Simulation summary

| compound | space group | method | result |
|---|---|---|---|
| rhombohedral ordered Mg0.5Hg0.5O | R-3m, rhombohedral | r2SCANh | V/N 13.2 Å³/atom |
| tetragonal VBO4 | I-4, tetragonal | r2SCAN+rVV10 | density 2.62 g/cm3; decomposition energy ΔEd (compound minus competing phases) 39 meV per atom; energy of cohesion 6.27 eV atom⁻¹ |